Calculated properties

| compound | space group | system | expt. | method | result |
|---|---|---|---|---|---|
| B1 scandium phosphide | - | - | density 3.365 g/cm³ (NaCl type, powder, x-ray density), cohesive energy 1062 kJ/mol (heats of formation) | DFT-r2SCAN | density 3.35 g/cm³; energy above competing phases -267 meV/atom; cohesive energy 5.40 eV/atom; states at Fermi level 0.10 per eV per atom |
| Nb₃Si₃V₂ | No. 63 | no spin | - | DFT-r2SCAN | density 6.57 g/cm³; cohesive energy 6.01 eV/atom; states at Fermi level 0.696 per eV per atom |